Simulation summary

| formula | system | method | remark | adsorption energy (negative if bound) [eV] |
|---|---|---|---|---|
| H2O adsorbed on Ru(0001) precovered with 1.9 chd per nm² | 1.59 nm² cell, chd: 1,3-cyclohexadiene | rev-vdW-DF2 | this method missed its lab check on clean surfaces | -0.52 |